Simulation summary

Crystal	Case	Functional	Mean surface energy γ [J m⁻²]	Isotropic part of the mean tensile surface stress [N/m]
perovskite-type ScRh3B (1 1 0)	ScRhB-terminated, with 2 Rh beneath and, on the other side, terminated by 2 Rh, with ScRhB beneath	r2SCAN	2.29	1.3